Calculated properties

Task: estimate the r2SCAN on r2SCAN+rVV10 geometries result for one Xe atom in a-SiCN:H with 39 at.% H (modeled as Si36N22C28H54) (site of lowest insertion energy in one supercell, nearest atom of the unperturbed glass 2.96 Å from its center, tightest contact Xe–H 3.05 Å) (remark: not checked against measurements; the glass is a bond-switching model).
Answer: solution energy (from the free gas, negative if bound) -0.04 eV

Q: What does RPBE on rescaled r2SCAN geometries give for He trapped at a vacancy of Sc in Al3Sc (space group Pm-3m) (He next to 12 Al, including the vacancy's formation, He taken from He gas, removed Sc referred to the pure element) (remark: not checked against measurements)?
A: The solution energy (without zero-point energy) is 3.02 eV and the solution energy (with zero-point energy from r2SCAN) is 3.09 eV.

Q: What does PBEsol on r2SCAN geometries give for Al incorporated on the Ta sublattice (AlTa) in Ta4N3 (space group I4/mmm, No. 139) (ordered alloy, lowest-energy inequivalent site) (remark: not checked against measurements)?
A: The solution energy (against bulk Al and bulk Ta) is 0.97 eV.

Task: estimate the PBE0-D3(BJ) on r2SCAN+rVV10 geometries result for one CH4 molecule in OSG (SiCOH) with a Si-CH2-Si to Si-O-Si ratio of 1:3 (Si32C16O48H32 cell) (min.-energy site, 1 cell, d(center–nearest atom) = 2.5 Å in pristine glass, min. contact d(H···H) = 2.32 Å) (remark: not checked against measurements; the glass is a bond-switching model).
Answer: solution energy (from the free gas, negative if bound) -0.31 eV

Q: What does optB86b-vdW on r2SCAN geometries give for an interstitial Al atom (Al_i) in CoSi2 (space group Fm-3m, No. 225) (remark: not checked against measurements)?
A: The solution energy (against bulk Al) is 1.12 eV.

Task: estimate the PBEsol on r2SCAN geometries result for Ni on N's site in TiTaN2 (space group I41/amd) (an ordered alloy) (remark: not checked against measurements).
Answer: solution energy (against bulk Ni and N2) 4.59 eV

Task: estimate the DD-PBE0 on r2SCAN geometries result for an isolated Ga atom dissolved in bond-switching-generated amorphous SiO2 of standard density (total cell charge 0, mean over cells of the lowest-energy site) (remark: not checked against measurements; the glass is a bond-switching model).
Answer: solution energy (against a free Ga atom) 0.01 eV

Q: What does DD-PBE0 on r2SCAN geometries give for an extra Cu atom in borophosphosilicate glass with three B and two P to 14 Si (charge 0, mean over cells' lowest sites) (remark: not checked against measurements; the glass is a bond-switching model)?
A: The solution energy (against a free Cu atom) is -0.39 eV.

Task: estimate the PBEsol on r2SCAN geometries result for Fe on Si's site in NiSi (space group Pnma) (rich limits set by the pure elements or spontaneous vacancies, ignoring other compounds) (remark: not checked against measurements).
Answer: solution energy (Ni-rich, Fe from bulk Fe) 0.84 eV and solution energy (Si-rich, Fe from bulk Fe) 2.02 eV

Q: What does r2SCAN+rVV10 on rescaled r2SCAN geometries give for the V_N–H complex in V2N (space group P-31m, No. 162) (lowest-energy N site, H coordinated by 6 V, vacancy formation energy included, H referenced to H2 gas and N to the pure element) (remark: not checked against measurements)?
A: The solution energy (without zero-point energy) is 3.07 eV and the solution energy (with zero-point energy from r2SCAN) is 3.12 eV.

Q: What does PBEsol on rescaled r2SCAN geometries give for an interstitial O atom (O_i) in NbAl3 (space group I4/mmm, No. 139) (most stable position, O coordination: 5 Al + 1 Nb, O precursor: H2O, by-product: H2) (remark: not checked against measurements)?
A: The solution energy (without zero-point energy) is 0.99 eV and the solution energy (with zero-point energy from r2SCAN) is 0.75 eV.

Task: estimate the RPBE on r2SCAN geometries result for an extra Sn atom in amorphous Cu50Ta50 (relaxed from the largest voids, mean over sites) (remark: not checked against measurements; a learned potential made the glass).
Answer: solution energy (against bulk Sn) 0.65 eV

Task: estimate the r2SCAN on r2SCAN+rVV10 geometries result for one H2O molecule in Si40C44H60 model of a-SiC:H at 42 at% H (min.-energy site, 1 cell, d(center–nearest atom) = 2.12 Å in pristine glass, min. contact d(H···H) = 1.82 Å) (remark: not checked against measurements; the glass is a bond-switching model).
Answer: solution energy (from the free gas, negative if bound) -0.07 eV

Q: What does optB86b-vdW on r2SCAN geometries give for an interstitial Si atom (Si_i) in HfN (space group Fm-3m, No. 225) (remark: not checked against measurements; it pushes an atom of N off its site)?
A: The solution energy (against bulk Si) is 7.39 eV.

Q: What does r2SCAN on r2SCAN+rVV10 geometries give for one Xe atom in Si30C10O55H30 model of organosilicate glass (SiCOH) with a methyl-to-silicon ratio of 1:3 (site of lowest insertion energy in one supercell, nearest atom of the unperturbed glass 2.61 Å from its center, tightest contact Xe–H 2.98 Å) (remark: not checked against measurements; the glass is a bond-switching model)?
A: The solution energy (from the free gas, negative if bound) is 0.03 eV.

Q: What does RPBE on r2SCAN geometries give for Cu incorporated on the C sublattice (CuC) in MoC (space group P-6m2, No. 187) (rich conditions defined by equilibrium with the elemental solids or by vacancy formation energies falling to zero, other intermetallic or compound phases disregarded) (remark: not checked against measurements)?
A: The solution energy (Mo-rich, Cu from bulk Cu) is 5.08 eV and the solution energy (C-rich, Cu from bulk Cu) is 5.45 eV.